DFT results

| formula | space group | system | method | remark | result | observed |
|---|---|---|---|---|---|---|
| Fe2PtAl3 | P4/mmm | +2% uniaxial strain along [100] | r2SCAN | - | unit-cell parameter c 8.677 Å; theoretical density 8.677 g cm⁻³; mean NN distance 2.482 Å; shortest Al–neighbor distance in the first coordination shell 2.438 Å; longest Al–X distance (X = first-shell neighbor) 2.971 Å | - |
| triclinic SnAg$_2$BaSe$_3$Te | #1 | (001) in-plane biaxial strain of -2% | HSE06 | - | theoretical E$_g$^dir 1.142 eV; energy relative to the unstrained structure 3.559 meV atom⁻¹; average in-plane normal stress (+ tensile, − compressive) -0.917 GPa | - |
| Au6In5 | C2/m | -4.5% uniaxial strain along [100], other dimensions held | BLYP | - | DOS within ~0.4 eV of E$_F$ 0.325 states/eV per atom | - |
| cubic CoHfLiGe | #216 | lattice fixed to that of LiHfIrGe | WC | - | magnetization M 0.00 μ_B/atom | - |
| cubic Pb$_2$SeTe | #227 | - | HSE06 | - | formation energy per atom -0.53 eV per atom | - |
| tetragonal Al$_2$CuMo | #123 | - | r2SCAN | - | DOS within ~0.2 eV of E$_F$ 0.654 states/eV per atom; Fermi velocity averaged over the Fermi surface 3.220 10⁵ m/s | - |
| orthorhombic Pd$_2$Fe$_5$Mn | #47 | - | PBEsol | - | DOS within ~0.2 eV of E$_F$ 0.823 states/eV per atom; electron spin polarization in an energy window around E$_F$ -43.66 %; highest spin magnetic moment among all atomic sites 3.342 μ_B | - |
| rhombohedral Ti$_3$N$_2$ | #167 | - | PBEsol | - | average volume per atom 10.9 Å^3/atom | - |
| cubic Pd$_6$Mg$_2$B | #225 | - | r2SCAN | - | bulk modulus B$_0$ 151 GPa | - |
| orthorhombic Cu$_3$AuLi$_4$ | #25 | - | MS0 | - | DOS within ~0.2 eV of E$_F$ 0.275 states/eV per atom | - |
| fluorite-type Al$_2$Pt | - | - | LDA | - | theoretical E$_{gap}$ 0.00 eV | band gap 0 eV (a metal, no gap) |
| orthorhombic KAsS$_3$ | #71 | - | r2SCAN | doubtful | orientationally averaged effective hole mass (harmonic average) 1.005 mₑ | - |
| Au2CuSnTe4 | I-42m | - | PET-MAD-S 1.6 (machine-learned potential) | - | Voigt–Reuss–Hill shear modulus 13.52 GPa; Young's modulus (Voigt–Reuss–Hill average) 37.42 GPa; elastic tensor component C$_{11}$ 62.13 GPa; elastic tensor component C$_{12}$ 47.14 GPa; elastic tensor component C$_{13}$ 50.45 GPa; elastic tensor component C$_{33}$ 65.60 GPa | - |
| monoclinic Al$_4$GaSc$_3$N$_8$ | #8 | (010) in-plane biaxial strain of -1% | MACE-MPA-0+D3(BJ) (machine-learned potential) | - | energy relative to the unstrained structure 1.840 meV atom⁻¹; average in-plane normal stress (+ tensile, − compressive) -2.471 GPa | - |
| hexagonal GaB$_2$As$_3$ | #186 | (0001) in-plane biaxial strain of -1% | PET-OMat-S (machine-learned potential) | - | average volume per atom 16.6 Å^3/atom | - |
| monoclinic RhMn$_2$Se$_4$ | #12 | magnetic configuration: parallel | r²SCAN+SOC | - | highest spin magnetic moment among all atomic sites 3.556 μ_B; maximum absolute local orbital moment 0.026 μ_B | - |
| tetragonal WTiK$_2$N$_4$ | #82 | - | MACE-MPA-0 (machine-learned potential) | without LO-TO splitting | ω$_{max}$(Γ) 986 cm^-1 | - |
| tetragonal Pt$_4$Zr$_3$Sb$_2$As$_2$ | #121 | - | MACE-MPA-0 (machine-learned potential) | - | softest optical mode frequency at q = 0 (negative if unstable) 63.36 cm^-1 | - |
| hexagonal TiKCl$_3$ | #194 | - | PBEsol | doubtful | magnetization M 0.23 μ_B/atom | - |
| Zr4VB3N2 | R-3m | on the lattice of Zr4VC3N2 | PBEsol | - | DOS within ~0.2 eV of E$_F$ 0.298 states/eV per atom | - |
| HgSnSeTe | Amm2 | - | SCAN | - | DOS within ~0.2 eV of E$_F$ 0.347 states/eV per atom | - |
| orthorhombic AgNaO$_2$ | #47 | - | HSE06 | - | theoretical E$_{gap}$ 1.90 eV | - |
| BaCuCrF6 | C2 | - | r2SCAN | - | strong optical absorption onset E$_{onset}$ at 10 μm⁻¹ 6.584 eV; 589 nm reflectivity 4.721 %; refractive index n (λ = 589 nm) 1.554; 589 nm extinction coefficient 0.033; refractive index n (λ = 193 nm) 1.880; 193 nm extinction coefficient 0.082 | - |
| 2H-MoTe$_2$ | #194 | (11-20) in-plane biaxial strain of +1.5% | HSE06 | - | theoretical E$_{gap}$ 1.24 eV | unstrained MoTe2 (2H, P63/mmc): band gap 1.0 eV |
| orthorhombic Rh$_4$SmLaSi$_4$ | #65 | (010) in-plane biaxial strain of -1% | CHGNet 0.3.0 (machine-learned potential) | - | average in-plane normal stress (+ tensile, − compressive) -1.102 GPa | - |
| zinc-blende CdS | #216 | +3% uniaxial deformation along [110] | PBEsol | - | orientationally averaged effective hole mass (harmonic average) 0.276 mₑ; energy relative to the unstrained structure 3.379 meV atom⁻¹; applied uniaxial stress (σ > 0 for tension) 1.470 GPa | unstrained CdS (phase not stated): hole mass 0.8 m_e (weighted average) |
| rhombohedral BiInNa$_2$Cl$_6$ | #146 | - | HSE06 | - | formation energy per atom -1.35 eV per atom | - |
| monoclinic VSSe | #8 | spin-paired calculation | rev-vdW-DF2 | - | DOS within ~0.4 eV of E$_F$ 0.756 states/eV per atom; energy relative to the ferromagnetically initialized configuration 11.40 meV per V atom | - |
| Cs2ZrClBr5 | I4mm | - | HSE06+BSE | - | lowest direct exciton binding energy 1.345 eV; photon energy of the first optically allowed exciton resonance 2.868 eV; 589 nm refractive index with excitonic contributions included 2.081 | - |
| ZnInSnN3 | Cc | - | HSE06 | - | average volume per atom 14.2 Å^3/atom | - |
| tetragonal AlNi$_7$ | #139 | - | MS0 | - | DOS within ~0.2 eV of E$_F$ 0.646 states/eV per atom; electron spin polarization in an energy window around E$_F$ -43.74 %; highest spin magnetic moment among all atomic sites 0.828 μ_B | - |
| monoclinic Ag$_2$LiRbSe$_2$ | #12 | - | r2SCAN | - | formation energy per atom -0.71 eV per atom | - |